With LAK ΔSCF on r2SCAN geometries, we obtain for an O atom (neighbours Zn at 1.99 Å (which has 3 O), Zn at 2.05 Å (3 O), In at 2.16 Å (5 O), In at 2.17 Å (5 O); 2.8 Å from the defect) at an O vacancy (charge 0; the missing O was bonded to 1 In and 3 Zn; nearest metals Zn at 1.6 Å, In at 1.6 Å, Zn at 2.3 Å, Zn at 3.0 Å and Zn at 3.1 Å) in low-density non-crystalline InGaZnO4 (mass density 4.75 g/cm³) (remark: not checked against measurements; a learned potential made the glass; includes a lasting rearrangement of the glass) an O 1s core-level binding energy shift relative to the O average in the defect-free film of 0.09 eV.